DFT results

Formula  System  Functional  Remark  Result
gas-phase reaction BMe → B + Me  -  r2SCAN-D4//PBE0-D3(BJ)  not checked against measurements  bond dissociation enthalpy (BDE) at 298 K 368.3 kJ/mol
gas-phase reaction Mo(NtBu)2F2 → Mo(NtBu)2F + F  -  r2SCAN-D4//PBE0-D3(BJ)  -  bond dissociation enthalpy (BDE) at 298 K 543.5 kJ/mol
gas-phase reaction GeF3Cl → GeF3 + Cl  -  r2SCAN-D4//PBE0-D3(BJ)  -  bond dissociation enthalpy (BDE) at 298 K 384.0 kJ/mol
gas-phase reaction GePhCl3 → GeCl3 + Ph  -  ωB97M(2)//PBE0-D3(BJ)  not checked against measurements  bond dissociation enthalpy (BDE) at 298 K 377.2 kJ/mol
the gas-phase reaction Zn(NEtMe)2 → Zn(NEtMe) + NEtMe  -  r2SCAN-D4//PBE0-D3(BJ)  not checked against measurements  bond dissociation enthalpy (BDE) at 298 K 272.0 kJ/mol
the gas-phase reaction HfCl3I → HfCl2I + Cl  -  PBE0-D3(BJ)  not checked against measurements  bond dissociation enthalpy (BDE) at 298 K 499.8 kJ/mol; reaction entropy at a temperature of 298 K and a pressure of 1 bar 142 J/(mol K)
gas-phase reaction GaEt3(C2H4) → GaEt3 + C2H4  -  ωB97M-V//PBE0-D3(BJ)  this method missed its lab check; a ligand is only loosely held  bond dissociation enthalpy (BDE) at 298 K 27.1 kJ/mol; ΔG (298 K, 1 bar) -13 kJ/mol; ΔG (500 K, 1 bar) -42 kJ/mol; ΔG (700 K, 1 bar) -69 kJ/mol
gas-phase reaction BCl3(OMe2) → BCl3 + Me2O  -  ωB97M(2)//PBE0-D3(BJ)  this method missed its lab check  bond dissociation enthalpy (BDE) at 298 K 56.0 kJ/mol
gas-phase reaction ZnCl(OSiH3) → ZnCl + OSiH3  -  ωB97M(2)//PBE0-D3(BJ)  not checked against measurements  bond dissociation enthalpy (BDE) at 298 K 432.5 kJ/mol
gas-phase reaction BCl2(NCO) → BCl2 + NCO  -  ωB97M(2)//PBE0-D3(BJ)  not checked against measurements  bond dissociation enthalpy (BDE) at 298 K 558.6 kJ/mol
the gas-phase reaction InMe2(SiH3) → InMe(SiH3) + Me  -  PBE0-D3(BJ)  not checked against measurements  bond dissociation enthalpy (BDE) at 298 K 252.4 kJ/mol; reaction entropy at a temperature of 298 K and a pressure of 1 bar 137 J/(mol K)
gas-phase reaction ReBr(CO)5 → ReBr(CO)4 + CO  -  r2SCAN-D4//PBE0-D3(BJ)  not checked against measurements  bond dissociation enthalpy (BDE) at 298 K 136.5 kJ/mol
the gas-phase reaction WO2Cl2 → WOCl2 + O  -  PBE0-D3(BJ)  not checked against measurements; a ground state's spin is unsure  bond dissociation enthalpy (BDE) at 298 K 659.9 kJ/mol; reaction entropy at a temperature of 298 K and a pressure of 1 bar 160 J/(mol K)
gas-phase reaction AlH → Al + H  -  ωB97M-V//PBE0-D3(BJ) in PySCF  not checked against measurements  bond dissociation enthalpy (BDE) at 298 K 307.8 kJ/mol
gas-phase reaction W(vtms)(CO)5 → W(vtms)(CO)4 + CO  vtms: vinyltrimethylsilane  PBE0-D3(BJ)  this method missed its lab check  bond dissociation enthalpy (BDE) at 298 K 142.1 kJ/mol; reaction entropy at a temperature of 298 K and a pressure of 1 bar 148 J/(mol K)
gas-phase reaction Mg(SH)2 → Mg(SH) + SH  -  CCSD(T)//PBE0-D3(BJ)  not checked against measurements  bond dissociation enthalpy (BDE) at 298 K 345.4 kJ/mol
gas-phase reaction Ge(iPr)Cl3 → GeCl3 + iPr  -  ωB97M-V//PBE0-D3(BJ)  -  bond dissociation enthalpy (BDE) at 298 K 307.6 kJ/mol; ΔG (298 K, 1 bar) 249 kJ/mol; ΔG (500 K, 1 bar) 209 kJ/mol; ΔG (700 K, 1 bar) 169 kJ/mol
gas-phase reaction Ir(OAc)3 → Ir(OAc)2 + OAc  -  r2SCAN-D4//PBE0-D3(BJ)  not checked against measurements  bond dissociation enthalpy (BDE) at 298 K 307.7 kJ/mol
gas-phase reaction GeMe3Br → GeMe2Br + Me  -  CCSD(T)//PBE0-D3(BJ)  -  bond dissociation enthalpy (BDE) at 298 K 336.5 kJ/mol
gas-phase reaction Hf(NMe2)3(NEtMe) → Hf(NMe2)3 + NEtMe  -  ωB97M(2)//PBE0-D3(BJ)  not checked against measurements  bond dissociation enthalpy (BDE) at 298 K 400.9 kJ/mol
gas-phase reaction Ti(tBu)4 → Ti(tBu)3 + tBu  -  PBE0-D3(BJ)  -  bond dissociation enthalpy (BDE) at 298 K 187.5 kJ/mol; reaction entropy at a temperature of 298 K and a pressure of 1 bar 248 J/(mol K)
gas-phase reaction LaI2 → LaI + I  -  ωB97M(2)//PBE0-D3(BJ)  not checked against measurements; a ground state's spin is unsure  bond dissociation enthalpy (BDE) at 298 K 367.9 kJ/mol
gas-phase reaction WO2(NH2)2 → WO2(NH2) + NH2  -  CCSD(T)//PBE0-D3(BJ)  not checked against measurements  bond dissociation enthalpy (BDE) at 298 K 410.1 kJ/mol
the gas-phase reaction MoCpEt(CO)3 → MoCp(CO)3 + Et  -  PBE0-D3(BJ)  -  bond dissociation enthalpy (BDE) at 298 K 168.3 kJ/mol; reaction entropy at a temperature of 298 K and a pressure of 1 bar 206 J/(mol K)